alpha-GeSe, point defect Pt_Ge, in the growth that favours it most, with chemical potentials relative to the elements of -1.43 eV for Pt and 0 eV for Ge by r2SCAN+rVV10 with HSE06 band edges (remark: the defect may not keep this charge in a larger cell; not checked against measurements) → formation energy at the VBM for charge state +1 2.48 eV
InAlP2 in P-4m2, interstitial Pt, in the growth that favours it most, with chemical potentials relative to the elements of -1.34 eV for Pt by r2SCAN with HSE06 band edges (remark: a lower state may be missing; not checked against measurements) → formation energy at the VBM for charge state +2 2.02 eV, formation energy at the VBM for charge state +1 2.06 eV, formation energy at the VBM for charge state 0 2.61 eV, formation energy at the VBM for charge state -1 5.03 eV, formation energy at the VBM for charge state -2 7.28 eV, E_form (EF at midgap) 2.61 eV
orthorhombic MgZnO2 in Pmc21, point defect Gd_Mg, an ordered alloy, in the growth that favours it most, with chemical potentials relative to the elements of -4.45 eV for Gd and -2.66 eV for Mg by r2SCAN with HSE06 band edges + a hydrogenic model with r2SCAN's band mass (remark: the host itself is unstable; the chemical potentials are unsure; the guest's 4f shell is frozen; not checked against measurements) → formation energy at the VBM for charge state 0 1.62 eV
2H-MoTe2, point defect Co_Mo, in the growth that favours it most, with chemical potentials relative to the elements of 0 eV for Co and -0.3 eV for Mo by r2SCAN+rVV10 with HSE06 band edges (remark: the defect may not keep this charge in a larger cell; not checked against measurements) → formation energy at the VBM for charge state +2 1.61 eV
zinc-blende CdS in F-43m, Pd on Cd's site, in the growth that favours it most, with chemical potentials relative to the elements of -0.14 eV for Pd and -0.82 eV for Cd by r2SCAN with HSE06 band edges (remark: not checked against measurements) → formation energy at the VBM for charge state +2 1.34 eV, formation energy at the VBM for charge state +1 1.11 eV, formation energy at the VBM for charge state 0 1.82 eV, formation energy at the VBM for charge state -1 3.52 eV, formation energy at the VBM for charge state -2 6.22 eV, E_form (EF at midgap) 1.82 eV